DFT results

With rev-vdW-DF2, we obtain for CH adsorbed on Ir(111) precovered with 9.7 F per nm² (1.03 nm² cell) a net Bader charge of the adsorbate of -0.21 e, a ΔWF on adsorption of -0.22 eV and an upper end of the adsorbate's harmonic vibrational spectrum of 2993 cm⁻¹.
With rev-vdW-DF2, we obtain for Me-amd adsorbed on Al/Co-terminated CoAl(110) (Me-amd: N,N'-dimethylacetamidinate) a net Bader charge of the adsorbate of -0.48 e, a work function shift on adsorption at 1 adsorbate per 0.91 nm² of -1.25 eV and an upper end of the adsorbate's harmonic vibrational spectrum of 3067 cm⁻¹.